DFT results

## Pd2PrAs2 (I4/mmm), (103) facet
DFT (r2SCAN) results
surface formation energy: 0.66 J m-2

## rock-salt ZrN (Fm-3m), (100) surface
DFT (r2SCAN) results
surface formation energy: 1.59 J m-2

## LaGe (Pnma), (001) surface
DFT (r2SCAN) results
surface formation energy: 0.77 J m-2

## In4Sb2S9 (P21/m), (100) facet
r2SCAN+rVV10 results
surface formation energy: 0.43 J m-2

## Ta15Li16SbO48 (Cm), (021) facet
DFT (r2SCAN) results
surface formation energy: 0.88 J m-2

## VFeTe2 (P21/c), (100) facet
DFT (r2SCAN) results
surface formation energy: 0.04 J m-2

## Ga2Pt4Ca (P42/mnm), (311) facet
DFT (r2SCAN) results
surface formation energy: 1.43 J m-2

## Li4MgHg (P-3m1), (10-12) surface
DFT (r2SCAN) results
surface formation energy: 0.64 J m-2